First-principles data

With r2SCAN with HSE06 band edges, we obtain for Er on Si's site in α-Si3N4 (space group P31c) (on the 6c site with 4 N neighbours at a mean 1.74 Å, in the growth that favours it most, with chemical potentials relative to the elements of -3.09 eV for Er and -1.6 eV for Si) (remark: not converged with the cell's size; the guest's 4f shell is frozen; not checked against measurements) an E_form at the VBM (q = +1) of 2.87 eV, an E_form at the VBM (q = 0) of 4.34 eV, an E_form at the VBM (q = -1) of 5.85 eV and a midgap formation energy of 2.79 eV.
With r2SCAN with HSE06 band edges, we obtain for P on Si's site in Si2ON2 (space group Cmc21) (in the growth that favours it most, with chemical potentials relative to the elements of 0 eV for P and -1.69 eV for Si) (remark: not checked against measurements) an E_form at the VBM (q = +1) of -1.96 eV, an E_form at the VBM (q = 0) of 3.38 eV, an E_form at the VBM (q = -1) of 7.48 eV and a midgap formation energy of 1.35 eV.
With r2SCAN with HSE06 band edges, we obtain for Si(O) in tetragonal GeO2 (growth conditions chosen to minimise the dopant's formation energy, chemical potentials of -3.61 eV (Si) and -2.73 eV (O) referenced to the elements) (remark: not checked against measurements) an E_form at the VBM (q = +2) of 2.22 eV.
With r2SCAN with HSE06 band edges, we obtain for Er(Si) in 4H-SiC (occupying the 2a position with 4 neighbouring C at an average of 1.88 Å, element-referenced chemical potentials 0 eV (Er) and 0 eV (Si)) (remark: not converged with the cell's size; the guest's 4f shell is frozen; not checked against measurements) an E_form at the VBM (q = +1) of 3.39 eV, an E_form at the VBM (q = 0) of 3.88 eV, an E_form at the VBM (q = -1) of 4.79 eV and a midgap formation energy of 3.22 eV.
Calculations on La(Al) in yttrium aluminum garnet (Al5Y3O12) (16a site, 6-fold coordinated by O, average neighbour distance 1.92 Å, at the chemical potentials giving the lowest formation energy, μ_La = -7.91 eV and μ_Al = -6.85 eV referenced to the elements) with r2SCAN with HSE06 band edges (remark: not converged with the cell's size; not checked against measurements) yield an E_form at the VBM (q = +2) of 3.06 eV, an E_form at the VBM (q = 0) of 3.07 eV and a midgap formation energy of 3.07 eV.
Calculations on interstitial B in wurtzite GaN (space group P63mc) (in the growth that favours it most, with chemical potentials relative to the elements of -1.45 eV for B) with r2SCAN with HSE06 band edges (remark: a lower state may be missing; an unsure finite-size correction; not checked against measurements) yield an E_form at the VBM (q = +3) of -0.10 eV and a midgap formation energy of 4.72 eV.
With r2SCAN with HSE06 band edges, we obtain for Mg(i) in diamond (C) (at the chemical-potential limit giving the lowest formation energy, Δμ(Mg) = -0.03 eV (elemental reference)) (remark: a lower state may be missing; an unsure finite-size correction; not checked against measurements) an E_form at the VBM (q = +2) of 12.70 eV.
Calculations on Ni(i) in rutile TiO2 (at the chemical-potential limit giving the lowest formation energy, Δμ(Ni) = 0 eV (elemental reference)) with r2SCAN with HSE06 band edges (remark: a lower state may be missing; not checked against measurements) yield an E_form at the VBM (q = +4) of -6.58 eV, an E_form at the VBM (q = +3) of -5.55 eV, an E_form at the VBM (q = +2) of -3.94 eV, an E_form at the VBM (q = 0) of 2.15 eV and a midgap formation energy of -0.57 eV.